DFT results

* migration of Br atoms through the bulk rhodium lattice: DFT (PBEsol) (remark: the same calculation in r2SCAN missed its lab check) relative energy of substitutional Br, referenced to the most stable Br state there 0.00 eV, energy of the Br_Rh–v_Rh pair above the most favourable Br configuration there 1.06 eV